r2SCAN run on Hf2GaN in R3m, external pressure of 7.5 GPa finished: phonon-limited basal-plane resistivity at room temperature = 17.61 uOhm cm, c-axis electron-phonon resistivity at room temperature = 33.62 uOhm cm, λ = 0.361, mean free path of electrons at room temperature = 7.835 nm
LDA run on Sr3TiAl2O9 in P-3m1 finished: D(E) averaged from about 0.4 eV below to about 0.4 eV above EF = 0.559 states/eV per atom
PET-OMat-S (machine-learned potential) run on PtPbF6 in R-3, fixed NiPbF6 cell (remark: without LO-TO splitting) finished: highest-frequency Γ mode without LO–TO splitting = 583 cm-1
PBEsol run on Ba4CaTe5 in R-3m finished: calculated minimum direct band gap = 1.860 eV
TM run on ZrGa2Al3 in P-4m2 finished: atomic volume = 17.7 A^3/atom
LC-ωPBE run on AgHS in Aem2, biaxially strained by +0.75% in the (100) plane finished: calculated minimum direct band gap = 8.684 eV
PET-MAD-S 1.6 (machine-learned potential) run on Mg2AsP7 in P1 finished: atomic volume = 20.2 A^3/atom
LDA run on iodine trifluoride (IF3) in Cmc2_1, external pressure of 1 GPa finished: atomic volume = 15.0 A^3/atom
PBEsol run on La4Se3SCl4 in Pm, biaxially strained by -1.2% in the (001) plane finished: atomic volume = 23.6 A^3/atom
r2SCAN run on MgAg2SnS4 in P-42m finished: electron effective mass = 0.20 m_0
r2SCAN+D3(BJ)-ATM run on ZnHfPtPd in F-43m finished: formation energy from the elements = -0.84 eV per atom
HISS run on Be3ZnSe3Te in Pm finished: electron effective mass = 0.39 m_0
PBEsol run on SnGe3 in Cm finished: atomic volume = 25.6 A^3/atom
PBEsol run on Ca2Co3Au in R-3m finished: atomic volume = 16.2 A^3/atom
PBEsol run on Sr3VBiO8 in R3m (remark: without LO-TO splitting) finished: highest-frequency Γ mode without LO–TO splitting = 838 cm-1
PET-MAD-S 1.6 (machine-learned potential) run on Fr2Au6Se3S in Cm finished: formation energy from the elements = -0.52 eV per atom
HSE06 run on CsYHgF6 in P312, +1% uniaxial strain parallel to [0001] finished: calculated minimum direct band gap = 5.429 eV
r2SCAN run on MgHg2Zn2S5 in R3m finished: electron effective mass = 0.15 m_0
rVV10 run on ScAuTe3 in Cmc21 finished: softest optical mode frequency at q = 0 (negative if unstable) = 28.42 cm-1
DD-r2SCANH run on MgGa4O7 in C2/c, external pressure of 3 GPa finished: calculated E_gap = 6.32 eV
PET-OMAD-S (machine-learned potential) run on Ga2AlN2P in P3m1, biaxially strained by -2% in the (11-20) plane finished: atomic volume = 13.3 A^3/atom
DD-RSH-CAM run on Y2TeSeF2 in C2/m finished: calculated E_gap = 1.94 eV
Hartree-Fock run on nickel dioxide (NiO2) in P6_3mc finished: calculated E_gap = 11.53 eV
WC run on MgZnSe2 in P-4m2, external pressure of 1 GPa finished: atomic volume = 23.8 A^3/atom
PBEsol run on Sc2Pb in P6_3/mmc, fixed Sc2Sn cell finished: calculated E_gap = 0.00 eV
HSE06 run on Ga2AlBAs4 in P3m1 finished: polycrystalline transverse sound velocity = 3.283 km/s, θD from elastic constants = 395.5 K
r2SCAN run on BeNa2SiSe4 in I-4 finished: electron effective mass = 0.27 m_0
PET-OMat-S (machine-learned potential) run on Ti2BTe in R-3m (remark: without LO-TO splitting) finished: highest-frequency Γ mode without LO–TO splitting = 540 cm-1
PET-OMAD-S+D3(BJ) (machine-learned potential) run on LuInN2 in I41/amd finished: bulk modulus B = 189 GPa
r2SCAN run on WMo2C3 in Amm2 finished: a-axis lattice constant = 2.824 angstrom, b lattice parameter = 2.911 angstrom, lattice parameter c = 15.13 angstrom, D_calc = 10.99 g/cm^3, average nearest-neighbor distance = 2.191 angstrom
r2SCAN run on CsCl3 in R-3m finished: electron effective mass = 2.38 m_0
mBEEF run on PbPtO4 in Cmmm finished: atomic volume = 12.5 A^3/atom